Q: What does r2SCAN+rVV10 give for the reaction MoO2Cl2 → MoO2Cl* + Cl* at a full inhibitor layer of benzaldehyde (bound by benzaldehyde → C7H5O* + ½ H2; 2.0 per nm²), less one molecule per cell, on clean Mo(110) surface (simulation cell cross-section 1.54 nm²) (remark: not checked against measurements)?
A: The reaction energy to the adsorbed products, relative to the separated reactants is -4.99 eV.

Q: What does rev-vdW-DF2 give for the reaction N(CH3)2* + N2H4* → HN(CH3)2* + NH2NH* on W(110) (remark: not checked against measurements)?
A: The reaction energy E_rxn, non-interacting separate adsorbates is -0.60 eV.

Q: What does ωB97M-V//r2SCAN+rVV10 give for the reaction Si-H* + BuSH → Si-SBu* + H2 (BuSH = butanethiol) on Si(100)-2×1:H, with a single H on every dimer atom (simulation cell cross-section 1.18 nm²) (remark: not checked against measurements)?
A: The reaction energy to the adsorbed products, relative to the separated reactants is -0.78 eV and the reaction energy from the separated reactants to the separated products is -0.75 eV.

Task: estimate the rev-vdW-DF2 result for the bond scission of adsorbed H2O that gives OH* and H* on cobalt (0001) (remark: not checked against measurements).
Answer: reaction energy E_rxn, non-interacting separate adsorbates -0.68 eV

Q: What does rev-vdW-DF2 give for the reaction cyclo[C(CH2CH3)CH2CH2CHCH]* → EtCpH* + H* on Rh(211) (EtCpH: 1-ethylcyclopentadiene) (remark: not checked against measurements)?
A: The reaction energy E_rxn, non-interacting separate adsorbates is -0.49 eV.

Task: estimate the r2SCAN+rVV10//rev-vdW-DF2 result for the reaction CHCCHC* → 2 CHC* on Ru(0001) (remark: not checked against measurements).
Answer: reaction energy E_rxn, non-interacting separate adsorbates -0.11 eV

Q: What does optB88-vdW//rev-vdW-DF2 give for the reaction Ni(NO)* → Ni* + NO* on Al/Ni-terminated NiAl(110) (remark: this method puts whole depositions too far uphill)?
A: The reaction energy E_rxn, non-interacting separate adsorbates is 0.17 eV.

Q: What does optB88-vdW//rev-vdW-DF2 give for the surface dissociation step PH3* + * → PH2* + H* on Al/Rh-terminated RhAl(110) (remark: not checked against measurements)?
A: The reaction energy E_rxn, non-interacting separate adsorbates is -0.49 eV.